ordered Mg0.5Hg0.5Te (R3m), Te vacancy (VTe) by the study of a defect in DD-RSH-CAM (with r2SCAN+rVV10's lattice and size correction) -> distance of the anion vacancy's deepest level from a band edge, by DD-RSH-CAM 0.53 eV, defect's donor level by DD-RSH-CAM, below the conduction-band bottom 0.53 eV
KMg4P3 (R-3m), P vacancy (VP) by the study of a defect in DD-RSH-CAM (with r2SCAN's lattice and size correction) -> distance of the anion vacancy's deepest level from a band edge, by DD-RSH-CAM 0.67 eV